crystal; space group; case; functional; remark; substitution energy [eV]
β-Si₃N₄; -; point defect Al_Si, 1 in 12; MACE-MPA-0 (machine-learned potential); -; 0.88
CsCl-type SrCd; -; point defect K_Sr, 1 in 16; PBEsol; -; 1.03
NaMgAs; P4/nmm; Se substituting for As, 1 in 8; rSCAN; doubtful: it includes the strain energy of another functional's geometry; 0.20
Al₄P₃As; R3m; point defect In_Al (site 3 of 4), 1 in 16; SevenNet-l3i5 (machine-learned potential); -; 0.88
Ge₂STe; Cm; point defect Al_Ge (site 1 of 2), 1 in 18; PET-OMat-S (machine-learned potential); -; -0.58
Li₂TiSiO₅; P4/nmm; point defect Bi_Ti, 1 in 4; MACE-MPA-0 (machine-learned potential); -; 7.15
ScInN₂; R-3m; point defect Hf_Sc, 1 in 7; PBE; doubtful: it includes the strain energy of another functional's geometry; 1.12
CdZnSe₂; P6₃mc; point defect Br_Se (next to 1 Cd and 3 Zn), under -1.5% of biaxial strain in the (0001) plane (on the ordered crystal's own axes), 1 in 16; PET-OMat-S (machine-learned potential); -; 0.51
Mn₄Al₁₁; P-1; point defect Ge_Al (site 3 of 6), 1 in 22; PBEsol; -; 0.16
W2MoN3; P-6m2; C substituting for N (next to 6 W), under +2% of biaxial strain in the (0001) plane, 1 in 12; r2SCAN; -; -0.95
ZnGeN2; P3m1; Fe substituting for Ge, 1 in 9; PBE; -; 0.71
Pt₂GeSi; Pmc2₁; point defect Ga_Si, 1 in 8; PET-OMat-S (machine-learned potential); -; -0.26